Simulation summary

HISS predicts that a (110)-oriented W4Cr5 surface (I4/mmm) (12.6 Å slab) has a computed E_g of 0.00 eV.